First-principles data

r2SCAN+U gives LiBaCuF6 (P312) (remark: the magnetic order is undecided) a total magnetic moment per atom of 0.00 μ_B/atom.

r2SCAN predicts that HfN2 (Pa-3) has a mean atomic volume of 11.1 A^3/atom.

r2SCAN predicts that Hf6Zr7AsN12 (P-6m2) (rich: N) has a surface energy of the most stable facet and termination in the N-rich limit of 0.97 J m⁻² and a work function Φ for the most stable facet and termination at the N-rich limit of 5.29 eV.

r2SCAN+U predicts that KVO2 (C2/m) has a crystal density of 4.10 g/cm³ and an energy above the convex hull of competing phases of 34 meV per atom.